DFT results

* Y6PAs5 in C2/m, Ba substituting for Y (site 1 of 2), 1 in 18: HISS density of states within about 0.4 eV of the Fermi level 0.114 states/eV per atom
* Cs3RbHg4 in P1: HSE computed band gap 0.00 eV
* VMo11 in Immm, (001) surface plane, 13.2 Å slab: r²SCAN density of states within about 0.2 eV of the Fermi level 0.661 states/eV per atom
* Na2PbMnCl6 in R3, neutral Na vacancy (site 1 of 2), 30-atom supercell, referenced to the pure elements: r²SCAN formation energy 3.96 eV